Q: What does r2SCAN give for a Ga atom (bonded to 5 O; 3.90 Å from the defect) at an O vacancy holding one H (charge -1; as H on metal; the missing O was bonded to 3 Ga; nearest metals Ga at 1.6 Å, In at 2.2 Å, Ga at 2.3 Å, Ga at 2.9 Å and Ga at 3.4 Å) in amorphous In-Ga oxide (In:Ga = 1:2) (remark: such values missed their lab check; a learned potential made the glass; metals trap two of the electrons, and in HSE06 such forms are almost never as stable as charge +1)?
A: The quadrupole coupling C_Q of ⁷¹Ga is 13.7 MHz and the field-gradient asymmetry η is 0.78.

Q: What does r2SCAN give for a Ga atom (bonded to 5 O; to 4 O without the defect; 3.37 Å from the defect) at an O vacancy (charge +2; the missing O was bonded to 2 Ga and 1 Zn; nearest metals Zn at 1.5 Å, Ga at 2.1 Å, Ga at 2.9 Å, Zn at 3.1 Å and Ga at 3.3 Å) in a-GaZnO (Ga:Zn = 1:1) (remark: such values missed their lab check; a learned potential made the glass; includes a lasting rearrangement of the glass)?
A: The quadrupole coupling C_Q of ⁷¹Ga is 19.3 MHz and the field-gradient asymmetry η is 0.37.

Q: What does LAK on r2SCAN geometries give for a Ga atom (bonded to 4 O; 3.71 Å from the defect) at an O vacancy holding two H (charge +2; as one H on metal and a hydroxyl; the missing O was bonded to 2 In and 1 Ga; nearest metals Ga at 1.8 Å, In at 2.3 Å, In at 2.9 Å, In at 3.7 Å and Ga at 3.7 Å) in a-InGaO (In:Ga = 1:1) (remark: such values missed their lab check; a learned potential made the glass; the sign means little, as η is near 1)?
A: The quadrupole coupling C_Q of ⁷¹Ga is 17.9 MHz.

Q: What does r2SCAN give for a Ga atom (bonded to 4 O; 3.59 Å from the defect) at an O vacancy (charge 0; the missing O was bonded to 2 Ga and 1 Zn; nearest metals Ga at 1.5 Å, Ga at 1.6 Å, Zn at 3.3 Å, Ga at 3.3 Å and Ga at 3.5 Å) in a-GaZnO (Ga:Zn = 2:1) (remark: such values missed their lab check; a learned potential made the glass)?
A: The quadrupole coupling C_Q of ⁷¹Ga is -15.3 MHz and the field-gradient asymmetry η is 0.53.

Task: estimate the r2SCAN result for a Ga atom (bonded to 4 O; 2.56 Å from the defect) at interstitial H (charge +1; as a hydroxyl; nearest metals Ga at 2.3 Å, Ga at 2.5 Å, In at 2.5 Å, Ga at 2.6 Å and Ga at 3.0 Å) in amorphous In-Ga oxide (In:Ga = 1:5) (remark: such values missed their lab check; a learned potential made the glass).
Answer: quadrupole coupling C_Q of ⁷¹Ga -18.4 MHz and field-gradient asymmetry η 0.56

Task: estimate the r2SCAN result for a Ga atom (bonded to 4 O; 2.52 Å from the defect) at an O vacancy with one H 2.8 Å away (charge -1; as H on metal; the missing O was bonded to 3 Ga; the metals nearest to the vacant site are Ga at 1.5 Å, Ga at 1.6 Å, Ga at 2.3 Å, Ga at 2.9 Å and Ga at 3.1 Å) in amorphous Ga-Zn oxide (Ga:Zn = 5:1) (remark: such values missed their lab check; a learned potential made the glass; metals trap two of the electrons).
Answer: quadrupole coupling C_Q of ⁷¹Ga -11.3 MHz and field-gradient asymmetry η 0.56

Q: What does LAK on r2SCAN geometries give for a Ga atom (with a share of the trapped electrons; neighbours O at 1.86, 1.93 and 1.93 Å; nearest metal Ga at 2.45 Å; 2.62 Å from the defect) at interstitial H (charge -1; as a hydroxyl; nearest metals Zn at 2.5 Å, In at 2.6 Å, In at 2.6 Å, Ga at 2.6 Å and In at 2.9 Å) in a-In–Ga–Zn–O with cation ratio In:Ga:Zn = 3:1:1 (remark: such values missed their lab check; a learned potential made the glass; metals trap two of the electrons, and in HSE06 such forms are almost never as stable as charge +1; includes a lasting rearrangement of the glass)?
A: The quadrupole coupling C_Q of ⁷¹Ga is -35.3 MHz and the field-gradient asymmetry η is 0.31.

Task: estimate the HSE06 on r2SCAN geometries result for a Ga atom (bonded to 4 O; 2.76 Å from the defect) at interstitial H (charge +1; as a hydroxyl; nearest metals Zn at 2.4 Å, Zn at 2.4 Å, In at 2.5 Å, In at 2.6 Å and Ga at 2.7 Å) in a-In–Ga–Zn–O with cation ratio In:Ga:Zn = 2:1:2 (remark: such values missed their lab check; a learned potential made the glass; the sign means little, as η is near 1).
Answer: quadrupole coupling C_Q of ⁷¹Ga -15.4 MHz